Crystal	Symmetry	measured	Functional	Result
silver bismuth sulphide	R3̄m, #166	AgBiS2 (matildite, P-3m1): density 6.9 g/cm³ (specific gravity of mineral)	r2SCAN	density 7.11 g/cm³; energy above competing phases 8 meV/atom; cohesive energy 3.08 eV/atom
LiCa₂NiN₂	Pmmm, #47	-	r2SCAN+rVV10	density 3.21 g/cm³; energy above competing phases -1 meV/atom; cohesive energy 4.23 eV/atom; states at Fermi level 0.20 per eV per atom